First-principles data

formula	symmetry	theory	result
tetragonal Ag2 Pb1 S4 Sr1	I-42m	LDA	DOS within ~0.2 eV of E_F 0.518 states/eV per atom
triclinic Al1 Ga1 Hg1 S1 Se1 Te2	P1	optB86b-vdW	m_h* (harmonic average over directions) 0.273 mₑ